Simulation summary

Task: estimate the GGA-PBEsol result for Fe substituting for W in WO3 [Pbcn] (1 in 8) (remark: doubtful).
Answer: substitution energy 7.39 eV

Q: What does HSE give for Ni substituting for Al in Y3ZnAl2 [P4/mmm] (1 in 8) (remark: doubtful: it includes the strain energy of another functional's geometry)?
A: The substitution energy is 0.53 eV.

Q: What does GGA-PBEsol give for a Ge substitutional on Al (next to 6 Al and 8 Ni) in PtNi2CuAl4 [P4mm, #99] (1 in every 16 substituted)?
A: The substitution energy is 0.96 eV.

Task: estimate the r²SCAN result for a Ni substitutional on Co (next to 6 Co) in TiTa3Co7Cu [P3m1, #156] (1 in every 21 substituted) (remark: doubtful).
Answer: substitution energy -0.22 eV